First-principles data

crystal  symmetry  system  theory  remark  result
WC-type RuB  -  substitutional Mg impurity at the Ru site (Mg_Ru), 1 in 18  r2SCAN+SOC  doubtful: it includes the strain energy of another functional's geometry  energy of substitution 2.44 eV
Ga₇AlN₅P₃  #6  neutral Ga vacancy (V_Ga) (site 1 of 7), 32-atom cell, from the pure elements  HSE  doubtful: it includes the strain energy of another functional's geometry  defect formation energy 4.35 eV